Simulation summary

Q: What does r²SCAN give for a neutral C_i center in CdInSc6 (P-6m2) (24-atom simulation cell) (remark: doubtful)?
A: The density of states N(E) averaged over approximately E_F ± 0.4 eV is 1.024 states/eV per atom.